* CoRuS4 in P21/c, monoclinic: DFT-r2SCAN elastic constant (C44) 89.8 GPa, elastic constant (C55) 82.3 GPa, elastic constant (C66) 80.7 GPa, elastic constant (C15) -16.1 GPa, elastic constant (C25) -8.1 GPa, elastic constant (C35) 22.3 GPa
* BiInO2 in R-3m, rhombohedral: DFT-r2SCAN elastic constant (C11) 197 GPa, elastic constant (C12) 89.7 GPa, elastic constant (C13) 65.3 GPa, elastic constant (C33) 297 GPa, elastic constant (C44) 20.1 GPa, elastic constant (C14) -0.6 GPa
* Hf3Zr2Pt2 in C2/m, monoclinic: DFT-r2SCAN elastic constant (C44) 36.6 GPa, elastic constant (C55) 39.9 GPa, elastic constant (C66) 42.1 GPa, elastic constant (C15) 2.1 GPa, elastic constant (C25) -0.4 GPa, elastic constant (C35) 3.0 GPa
* ScFe6Ga6 in Immm, orthorhombic: DFT-r2SCAN elastic constant (C11) 255 GPa, elastic constant (C12) 60.5 GPa, elastic constant (C13) 92.1 GPa, elastic constant (C22) 275 GPa, elastic constant (C23) 54.1 GPa, elastic constant (C33) 261 GPa
* Pd4AuTe in Cmmm: DFT-r2SCAN elastic constant (C11) 227 GPa, elastic constant (C12) 139 GPa, elastic constant (C13) 73.6 GPa, elastic constant (C22) 212 GPa, elastic constant (C23) 138 GPa, elastic constant (C33) 225 GPa
* Sc3Sb2Te in P63/mmc: r2SCAN+rVV10 elastic constant (C11) 118 GPa, elastic constant (C12) 45.4 GPa, elastic constant (C13) 51.3 GPa, elastic constant (C33) 113 GPa, elastic constant (C44) 59.5 GPa
* La2Ni2Sn in P4/mbm, tetragonal: DFT-r2SCAN elastic constant (C11) 84.0 GPa, elastic constant (C12) 61.2 GPa, elastic constant (C13) 61.3 GPa, elastic constant (C33) 104 GPa, elastic constant (C44) 37.9 GPa, elastic constant (C66) 35.4 GPa
* Cu2HfAl in P63/mmc, hexagonal: DFT-r2SCAN elastic constant (C11) 258 GPa, elastic constant (C12) 97.5 GPa, elastic constant (C13) 86.0 GPa, elastic constant (C33) 263 GPa, elastic constant (C44) 80.2 GPa
* Ga(NO2)(NO3)4 in C2, monoclinic: r2SCAN+rVV10 elastic constant (C46) 0.4 GPa
* Y2S3 in C2/m: r2SCAN+rVV10 elastic constant (C46) 8.7 GPa
* Fe6CN2 in C2/m, monoclinic: DFT-r2SCAN elastic constant (C44) 91.5 GPa, elastic constant (C55) 100 GPa, elastic constant (C66) 89.2 GPa, elastic constant (C15) -15.4 GPa, elastic constant (C25) -9.2 GPa, elastic constant (C35) -5.7 GPa
* C16H10O2S in P-1, triclinic: r2SCAN+rVV10 elastic constant (C44) 4.8 GPa, elastic constant (C55) 11.3 GPa, elastic constant (C66) 5.3 GPa, elastic constant (C14) -0.3 GPa, elastic constant (C15) -5.2 GPa, elastic constant (C16) -1.2 GPa
* YBiFe6(BO3)8 in P2, monoclinic: r2SCAN+U elastic constant (C11) 332 GPa, elastic constant (C12) 150 GPa, elastic constant (C13) 115 GPa, elastic constant (C22) 338 GPa, elastic constant (C23) 141 GPa, elastic constant (C33) 210 GPa
* SbI3Br2Cl6 in P-1, triclinic: r2SCAN+rVV10 elastic constant (C11) 17.6 GPa, elastic constant (C12) 7.4 GPa, elastic constant (C13) 13.5 GPa, elastic constant (C22) 14.6 GPa, elastic constant (C23) 6.0 GPa, elastic constant (C33) 25.1 GPa
* YMgAg2 in P63/mmc, hexagonal: DFT-r2SCAN elastic constant (C11) 102 GPa, elastic constant (C12) 57.9 GPa, elastic constant (C13) 51.3 GPa, elastic constant (C33) 119 GPa, elastic constant (C44) 25.2 GPa
* TiVSe4 in P2/m, monoclinic: r2SCAN+rVV10 elastic constant (C44) 14.9 GPa, elastic constant (C55) 15.4 GPa, elastic constant (C66) 38.1 GPa, elastic constant (C15) -4.8 GPa, elastic constant (C25) 4.7 GPa, elastic constant (C35) 0.1 GPa